Computed values

With r2SCAN+rVV10, we obtain for Sr4GeP4 [P-43n] a formation energy of -1.16 eV per atom. Calculations on LaPd2Si [Cmcm] with r²SCAN yield a formation energy of -0.94 eV per atom. Calculations on PbTi2O6 [C2/m] with r²SCAN yield a formation energy of -2.52 eV per atom. Calculations on HfSbTe [Immm] with r²SCAN yield a formation energy of -0.73 eV per atom. With r2SCANh, we obtain for Sr2Ti6O11N2 [Cm] a formation energy of -3.11 eV per atom. Calculations on CaTiV(PO4)3 [R3c] with r2SCAN+U yield a formation energy of -2.86 eV per atom. With r²SCAN, we obtain for Hf3AlO [Cmcm] a formation energy of -1.33 eV per atom. With r²SCAN, we obtain for Hf6Zr3N [Cmc21] a formation energy of -0.42 eV per atom. With PBE0, we obtain for Ba3La4O9 [R3] a formation energy of -3.16 eV per atom. With r²SCAN, we obtain for SnIrO4 [Cmmm] a formation energy of -1.31 eV per atom. Calculations on Y2TiN2 [R-3m] with r²SCAN yield a formation energy of -1.37 eV per atom. With r²SCAN, we obtain for Zr9Co7In14 [Fm-3m] a formation energy of -0.34 eV per atom. Calculations on ordered HgTe0.25S0.75 [I-42m] with r2SCAN+rVV10 yield a formation energy of -0.17 eV per atom. Calculations on SmScO3 [Pnma] with HSE yield a formation energy of -3.67 eV per atom. With r²SCAN, we obtain for Ba3InN [Amm2] a formation energy of -0.54 eV per atom. With GGA-PBEsol, we obtain for Sr3AgZn [P21/m] a formation energy of -0.17 eV per atom.